{"formula": "monoclinic HfZrO4 (hafnium zirconate)", "sg": "Pc", "case": "Sr atom occupying a Hf lattice site paired with a Ti atom occupying a Hf lattice site, an ordered alloy", "xc": "DFT-HSE06", "remark": "the host may rearrange around Sr_Hf–Ti_Hf(+1); a lower state of Sr_Hf–Ti_Hf(+1) may be missing; the host may rearrange around Sr_Hf(+1)", "pairing energy ((Sr(Hf)-Ti(Hf)) (q = +1) formed from Sr(Hf) (q = +1) + Ti(Hf) (q = 0), > 0 is attractive) [eV]": 0.70}
{"formula": "monoclinic hafnium(IV) oxide", "sg": "P21/c", "case": "Ca atom occupying a Hf lattice site paired with an interstitial H atom", "xc": "DFT-HSE06", "remark": "the host may rearrange around Ca_Hf–H_i(+1); the host may rearrange around Ca_Hf(0)", "pairing energy ((Ca(Hf)-H(i)) (q = +1) formed from Ca(Hf) (q = 0) + H(i) (q = +1), > 0 is attractive) [eV]": 0.24}
{"formula": "monoclinic ZrO2", "sg": "P21/c", "case": "Sr on Zr's site next to Ta on Zr's site", "xc": "DFT-HSE06", "pairing energy ((Sr(Zr)-Ta(Zr)) (q = -1) formed from Sr(Zr) (q = -2) + Ta(Zr) (q = +1), > 0 is attractive) [eV]": 0.52, "pairing energy ((Sr(Zr)-Ta(Zr)) (q = -2) formed from Sr(Zr) (q = -2) + Ta(Zr) (q = 0), > 0 is attractive) [eV]": 0.17}
{"formula": "α-quartz silicon(IV) oxide", "case": "C atom occupying an O lattice site paired with a P atom occupying a Si lattice site", "xc": "DFT-HSE06", "pairing energy (Fermi level in the middle of the gap, > 0 is attractive) [eV]": 1.27, "pairing energy (neutral pair from neutral constituents, > 0 is attractive) [eV]": 3.77}
{"formula": "β-gallium sesquioxide", "sg": "C2/m", "case": "Al atom occupying a Ga lattice site paired with a S atom occupying an O lattice site", "xc": "DFT-HSE06", "remark": "the host may rearrange around Al_Ga–S_O(+4); S_O(+4) may not be converged; the host may rearrange around S_O(+4)", "pairing energy ((Al(Ga)-S(O)) (q = +4) formed from Al(Ga) (q = 0) + S(O) (q = +4), > 0 is attractive) [eV]": 0.02}
{"formula": "4H-carborundum", "sg": "P63mc", "case": "vanadium atom occupying a Si lattice site paired with a missing Si atom", "xc": "DFT-HSE06", "remark": "V_Si–v_Si(+1) can rearrange into a lower defect; V_Si–v_Si can rearrange into a lower defect; v_Si can rearrange into a lower defect", "pairing energy ((V(Si)-Va(Si)) (q = +1) formed from V(Si) (q = +1) + Va(Si) (q = 0), > 0 is attractive) [eV]": 0.02}
{"formula": "wurtzite gallium mononitride", "case": "C atom occupying a Ga lattice site paired with an interstitial H atom", "xc": "DFT-HSE06", "pairing energy ((C(Ga)-H(i)) (q = +2) formed from C(Ga) (q = +1) + H(i) (q = +1), > 0 is attractive) [eV]": 1.69, "pairing energy ((C(Ga)-H(i)) (q = 0) formed from C(Ga) (q = +1) + H(i) (q = -1), > 0 is attractive) [eV]": 2.93}
{"formula": "alpha-aluminum(III) oxide", "case": "Ge atom occupying an Al lattice site paired with a N atom occupying an O lattice site", "xc": "DFT-r2SCAN", "pairing energy ((Ge(Al)-N(O)) (q = +2) formed from Ge(Al) (q = +1) + N(O) (q = +1), > 0 is attractive) [eV]": -0.29, "pairing energy ((Ge(Al)-N(O)) (q = +1) formed from Ge(Al) (q = +1) + N(O) (q = 0), > 0 is attractive) [eV]": 0.43, "pairing energy ((Ge(Al)-N(O)) (q = 0) formed from Ge(Al) (q = +1) + N(O) (q = -1), > 0 is attractive) [eV]": 1.40, "pairing energy ((Ge(Al)-N(O)) (q = -2) formed from Ge(Al) (q = -1) + N(O) (q = -1), > 0 is attractive) [eV]": -0.27}